First-principles data

Compound  Space group  Case  Method  Result
lanthanum mercury hafnium phosphide LaHgHfP<sub>3</sub>  P2<sub>1</sub>/m, monoclinic  on the lattice of LaHgHfAs3  r2SCAN  mean distance to the nearest neighbour 2.629 Å; mean distance from the P site to its first shell of neighbours 2.777 Å
AgSiAs  R3m, rhombohedral  -  r2SCAN  volume 23.0 Å³/atom
barium strontium telluride BaSrTe<sub>2</sub>  R-3m, rhombohedral  -1.5% uniaxial strain along [11-20]  PBEsol  static dielectric constant 12.1
titanium tungsten vanadium carbide TiWVC<sub>3</sub>  P3m1, trigonal  -1% biaxial strain in the (10-10) plane  r2SCAN  lattice constant c 7.352 Å; density 9.134 g/cm³; mean distance to the nearest neighbour 2.115 Å; shortest distance from W to its first shell of neighbours 2.147 Å; longest distance from W to its first shell of neighbours 2.163 Å; strain normal to the (10-10) plane 0.616 %